formula & space group & system & functional & remark & result \\
\hline
an O vacancy near the interface of amorphous HfO2 on amorphous In3GaZn2O8 & - & 3.4 Å into the amorphous HfO2 from interface 1, at a site bonded to 3 Hf, Fermi level at the VBM of amorphous In3GaZn2O8, against O2 molecules & HISS & one site in one model; not converged with the cell's size; not checked against measurements & formation energy (q = +1) 2.71 eV \\
reaction 2 Ni(CH2CHCH2)Cp(g) + SiHCl3(g) + 3 H2(g) → Ni2Si(s) + 2 CpH(g) + 2 CH3CHCH2(g) + 3 HCl(g) & - & - & ωB97M-V with measured sublimation enthalpies and rev-vdW-DF2's formation energy of the solid & this method missed its lab check & ΔH(298 K) of reaction -2.50 eV \\
elementary step *Al(CH$_3$CH(CH$_3$)O)I → *Al(CH$_3$CH(CH$_3$)O) + *I on the Al termination of γ-TiAl(110) & - & - & r2SCAN+rVV10//rev-vdW-DF2 & this method puts whole depositions too far uphill; the slab's lower magnetic state isn't used & reaction energy E$_{rxn}$, non-interacting separate adsorbates 0.77 eV \\
orthorhombic NiSi & Pnma, #62 & randomly placed interstitial H atoms, 3.1 per 100 lattice sites & GGA-PBEsol & - & typical spacing from one hydrogen atom to the closest other hydrogen atom 4.05 Å; typical d$_{NN}$(H→Ni) 1.66 Å; typical d$_{NN}$(H→Si) 1.94 Å; typical spacing from one nickel atom to the closest other nickel atom 2.64 Å; typical d$_{NN}$(Ni→Si) 2.27 Å; typical spacing from one silicon atom to the closest other silicon atom 2.65 Å \\
wurtzite GaN & P63mc & Hg on Ga's site, net spin 2 μB at charge +1 and 1 μB at charge 0 & DD-r2SCAN & from an extrapolated curve; such barriers missed their lab check, and real ones can be far lower & classical hole-capture energy barrier from the crossing of the configuration-coordinate curves, initial charge 0 0.01 eV \\
polar orthorhombic (Pca21) HfO2 with Gd on 6.25% of the cation sites and compensating vacancies on 1.56% of the O sites & - & (111) film at -1% biaxial strain, one quasi-random Hf30Gd2O63 cell, single domain, axis 1 the long one and 3 along the polarization as counted from fluorite & GGA-PBEsol & not checked against measurements & stiffness tensor element c$_{44}$ 86 GPa; stiffness tensor element c$_{55}$ 84 GPa; stiffness tensor element c$_{66}$ 121 GPa \\
aq. reaction yielding SiH$_3$(NH$_2$) + SiF(NHSiH$_3$)$_2$(OP(O)(OH)$_2$) from SiF(NHSiH$_3$)$_3$ + H$_3$PO$_4$ & - & undissociated molecules at 1 mol/L in pure water, no explicit solvent & ωB97M-V/SMD//B3LYP-D4 & checked against only a few measurements & reaction free energy at 25 °C -28.6 kJ mol⁻¹; electronic reaction energy ΔE -34.6 kJ mol⁻¹ \\
Nb4/W(110) & - & unreacted with the surface & r2SCAN+rVV10 & this method missed its lab check & energy of the heaped or upright form less the flat-lying form 2.69 eV \\
Si-N hydrolysis in Si(NHSiH$_3$)$_2$F-NHSiH$_3$ (SiN cluster model, aqueous, ethylenediamine-assisted) & - & 3 further explicit waters, etchant at 1 mol/L, associative path & ωB97M-V/SMD//B3LYP-D4 & this method missed its lab check; the change with temperature is unreliable; ωB97M-V's Si-N barriers are far below those from measured etch rates & activation free energy at 80 °C (largest rise from the reactants or any earlier minimum) 54.1 kJ mol⁻¹; base-10 logarithm of the per-bond Eyring rate in s⁻¹ at 80 °C and an etchant concentration of 1 mol L⁻¹ 4.9 \\
hexagonal InN & P6$_3$mc, #186 & I1 stacking fault on (0001), under 3% compressive strain along the plane's normal, counting the work against that constant stress & LDA on r2SCAN geometries & - & potential energy offset for electrons across the fault, cation-face side minus anion-face side -0.121 eV \\
the gas-phase dissociative ionization e⁻ + GaCl2(OPh) → GaCl(OPh) + Cl⁺ + 2 e⁻ & - & - & PBE0-D3(BJ)//ωB97X-D3(BJ) & not checked against measurements & thermodynamic threshold energy at 0 K 17.05 eV \\
SiCl4 adsorbed on Si-terminated tetragonal MoSi2(112) precovered with 12.1 O per nm² & - & 1.24 nm² cell & rev-vdW-DF2 & the surface itself rearranges; the layer has a lower arrangement that the search missed; may include a further rebuilding of the surface & length of the longest Cl-Si bond within the adsorbed species 2.05 Å \\